Calculated properties

crystal	space group	case	method	remark	result
Sr2Pt2Cd	Immm, #71	r²SCAN geometry, a < b < c setting	r2SCAN + spin-orbit coupling	-	resistivity–mean free path product for transport along a, constant-λ approximation 13.6 ×10⁻¹⁶ Ω m²; ρ₀λ product along b (constant mean free path approximation) 14.9 ×10⁻¹⁶ Ω m²; product of bulk resistivity and electron mean free path for current along c, with constant mean free path 26.0 ×10⁻¹⁶ Ω m²; ratio λ/⟨σ⟩ of mean free path to direction-averaged conductivity (constant λ) 16.8 ×10⁻¹⁶ Ω m²
fcc Pb	-	-	r2SCAN + spin-orbit coupling	not checked against measurements; the phonons aren't converged; the lattice has imaginary phonons at 295 K in one or more functionals	ρ₀ × λ, isotropic constant electron mean free path 8.63 ×10⁻¹⁶ Ω m²
LaRh3	P6_3/mmc, #194	r2SCAN-optimized geometry	HSE06	-	resistivity–mean free path product for transport along a, constant-λ approximation 12.8 ×10⁻¹⁶ Ω m²; product of bulk resistivity and electron mean free path for current along c, with constant mean free path 14.3 ×10⁻¹⁶ Ω m²; ratio λ/⟨σ⟩ of mean free path to direction-averaged conductivity (constant λ) 13.3 ×10⁻¹⁶ Ω m²
Hf5Si3	P6_3/mcm, #193	r2SCAN-optimized geometry	HSE06	-	resistivity–mean free path product for transport along a, constant-λ approximation 31.5 ×10⁻¹⁶ Ω m²; product of bulk resistivity and electron mean free path for current along c, with constant mean free path 17.4 ×10⁻¹⁶ Ω m²; ratio λ/⟨σ⟩ of mean free path to direction-averaged conductivity (constant λ) 24.8 ×10⁻¹⁶ Ω m²
BaNi2Si2	Cmcm, #63	structure optimized with r2SCAN, axes chosen so that c > a > b	LAK	-	resistivity–mean free path product for transport along a, constant-λ approximation 28.0 ×10⁻¹⁶ Ω m²; ρ₀λ product along b (constant mean free path approximation) 24.1 ×10⁻¹⁶ Ω m²; product of bulk resistivity and electron mean free path for current along c, with constant mean free path 23.8 ×10⁻¹⁶ Ω m²; ratio λ/⟨σ⟩ of mean free path to direction-averaged conductivity (constant λ) 25.2 ×10⁻¹⁶ Ω m²
Mo2CoB2	Immm	-	RPBE	not checked against measurements	resistivity–mean free path product for transport along a, constant-λ approximation 10.8 ×10⁻¹⁶ Ω m²; ρ₀λ product along b (constant mean free path approximation) 9.11 ×10⁻¹⁶ Ω m²; product of bulk resistivity and electron mean free path for current along c, with constant mean free path 14.5 ×10⁻¹⁶ Ω m²; (ρ₀λ)_avg, average over transport directions, constant mean free path 11.1 ×10⁻¹⁶ Ω m²
filled β-Mn-type Mo3Pd2N	-	r2SCAN-optimized geometry	HSE06	-	ρ₀ × λ, isotropic constant electron mean free path 52.5 ×10⁻¹⁶ Ω m²
bcc Mo	-	r2SCAN-optimized geometry	r2SCAN	-	ρ₀ × λ, isotropic constant electron mean free path 6.23 ×10⁻¹⁶ Ω m²
rubidium-intercalated graphite (RbC8)	-	r²SCAN geometry, a < b < c setting	LAK	-	resistivity–mean free path product for transport along a, constant-λ approximation 15.9 ×10⁻¹⁶ Ω m²; ρ₀λ product along b (constant mean free path approximation) 15.9 ×10⁻¹⁶ Ω m²; product of bulk resistivity and electron mean free path for current along c, with constant mean free path 157 ×10⁻¹⁶ Ω m²; ratio λ/⟨σ⟩ of mean free path to direction-averaged conductivity (constant λ) 22.7 ×10⁻¹⁶ Ω m²
Hf5Sn3	P6_3/mcm, #193	r2SCAN-optimized geometry	r2SCAN + spin-orbit coupling	-	resistivity–mean free path product for transport along a, constant-λ approximation 37.8 ×10⁻¹⁶ Ω m²; product of bulk resistivity and electron mean free path for current along c, with constant mean free path 18.3 ×10⁻¹⁶ Ω m²; ratio λ/⟨σ⟩ of mean free path to direction-averaged conductivity (constant λ) 27.9 ×10⁻¹⁶ Ω m²
MgPd5P	P4/mmm, #123	-	RPBE	not checked against measurements	resistivity–mean free path product for transport along a, constant-λ approximation 22.1 ×10⁻¹⁶ Ω m²; product of bulk resistivity and electron mean free path for current along c, with constant mean free path 14.5 ×10⁻¹⁶ Ω m²; (ρ₀λ)_avg, average over transport directions, constant mean free path 18.8 ×10⁻¹⁶ Ω m²
BaPtP	P2_13, #198	r2SCAN-optimized geometry	HSE06	-	ρ₀ × λ, isotropic constant electron mean free path 61.1 ×10⁻¹⁶ Ω m²
CoTe2	P-3m1, #164	r2SCAN-optimized geometry	r2SCAN + spin-orbit coupling	without dispersion, so weakly bound layers or chains may lie too far apart	resistivity–mean free path product for transport along a, constant-λ approximation 13.3 ×10⁻¹⁶ Ω m²; product of bulk resistivity and electron mean free path for current along c, with constant mean free path 34.5 ×10⁻¹⁶ Ω m²; ratio λ/⟨σ⟩ of mean free path to direction-averaged conductivity (constant λ) 16.7 ×10⁻¹⁶ Ω m²
YMgTl	P-62m, #189	r2SCAN-optimized geometry	r2SCAN	-	resistivity–mean free path product for transport along a, constant-λ approximation 191 ×10⁻¹⁶ Ω m²; product of bulk resistivity and electron mean free path for current along c, with constant mean free path 67.3 ×10⁻¹⁶ Ω m²; ratio λ/⟨σ⟩ of mean free path to direction-averaged conductivity (constant λ) 118 ×10⁻¹⁶ Ω m²
YCoSi2	Cmcm, #63	relaxed using the r2SCAN functional, c the shortest axis and b the longest	HSE06	-	resistivity–mean free path product for transport along a, constant-λ approximation 11.2 ×10⁻¹⁶ Ω m²; ρ₀λ product along b (constant mean free path approximation) 34.6 ×10⁻¹⁶ Ω m²; product of bulk resistivity and electron mean free path for current along c, with constant mean free path 8.75 ×10⁻¹⁶ Ω m²; ratio λ/⟨σ⟩ of mean free path to direction-averaged conductivity (constant λ) 12.9 ×10⁻¹⁶ Ω m²
TaPd2	Immm, #71	-	TASK	not checked against measurements	resistivity–mean free path product for transport along a, constant-λ approximation 7.46 ×10⁻¹⁶ Ω m²; ρ₀λ product along b (constant mean free path approximation) 8.18 ×10⁻¹⁶ Ω m²; product of bulk resistivity and electron mean free path for current along c, with constant mean free path 18.5 ×10⁻¹⁶ Ω m²; (ρ₀λ)_avg, average over transport directions, constant mean free path 9.67 ×10⁻¹⁶ Ω m²
HfOsSi	P-62m	-	RPBE	not checked against measurements; the phonons aren't converged; the lattice has imaginary phonons at 295 K in one or more functionals	resistivity–mean free path product for transport along a, constant-λ approximation 34.6 ×10⁻¹⁶ Ω m²; product of bulk resistivity and electron mean free path for current along c, with constant mean free path 7.07 ×10⁻¹⁶ Ω m²; (ρ₀λ)_avg, average over transport directions, constant mean free path 15.1 ×10⁻¹⁶ Ω m²
LaRu2P2	I4/mmm	r2SCAN structure	r2SCAN	-	resistivity–mean free path product for transport along a, constant-λ approximation 18.1 ×10⁻¹⁶ Ω m²; product of bulk resistivity and electron mean free path for current along c, with constant mean free path 9.21 ×10⁻¹⁶ Ω m²; ratio λ/⟨σ⟩ of mean free path to direction-averaged conductivity (constant λ) 13.7 ×10⁻¹⁶ Ω m²
BaPdSn3	I4mm	r2SCAN structure	r2SCAN	-	resistivity–mean free path product for transport along a, constant-λ approximation 17.8 ×10⁻¹⁶ Ω m²; product of bulk resistivity and electron mean free path for current along c, with constant mean free path 25.8 ×10⁻¹⁶ Ω m²; ratio λ/⟨σ⟩ of mean free path to direction-averaged conductivity (constant λ) 19.8 ×10⁻¹⁶ Ω m²
BaAg5	P6/mmm, #191	r2SCAN-optimized geometry	PBEsol	-	resistivity–mean free path product for transport along a, constant-λ approximation 20.1 ×10⁻¹⁶ Ω m²; product of bulk resistivity and electron mean free path for current along c, with constant mean free path 9.25 ×10⁻¹⁶ Ω m²; ratio λ/⟨σ⟩ of mean free path to direction-averaged conductivity (constant λ) 14.5 ×10⁻¹⁶ Ω m²
YPtAs	P6_3/mmc, #194	r2SCAN-optimized geometry	HSE06	-	resistivity–mean free path product for transport along a, constant-λ approximation 43.8 ×10⁻¹⁶ Ω m²; product of bulk resistivity and electron mean free path for current along c, with constant mean free path 21.7 ×10⁻¹⁶ Ω m²; ratio λ/⟨σ⟩ of mean free path to direction-averaged conductivity (constant λ) 32.7 ×10⁻¹⁶ Ω m²
BiPdSe	P2_13, #198	r2SCAN-optimized geometry	r2SCAN + spin-orbit coupling	-	ρ₀ × λ, isotropic constant electron mean free path 27.2 ×10⁻¹⁶ Ω m²
CaBe2Ge2	P4/nmm, #129	r2SCAN-optimized geometry	r2SCAN + spin-orbit coupling	-	resistivity–mean free path product for transport along a, constant-λ approximation 15.1 ×10⁻¹⁶ Ω m²; product of bulk resistivity and electron mean free path for current along c, with constant mean free path 133 ×10⁻¹⁶ Ω m²; ratio λ/⟨σ⟩ of mean free path to direction-averaged conductivity (constant λ) 21.4 ×10⁻¹⁶ Ω m²
PtSbS	P2_13, #198	r2SCAN-optimized geometry	LAK	-	ρ₀ × λ, isotropic constant electron mean free path 32.1 ×10⁻¹⁶ Ω m²